## monolayer Al₂SeTe₂ in the α-In₂Se₃ structure with atomic sequence Se–Al–Te–Al–Te from bottom to top, fixed-lattice homogeneous reversal starting from fourfold metal below and sixfold above, s the path length over all atoms, polar form whose fourfold metal lies below
r2SCAN+rVV10 results
remark: not checked against measurements
height of the middle anion above the metals' mean at s = 4.93 Å: -0.40 angstrom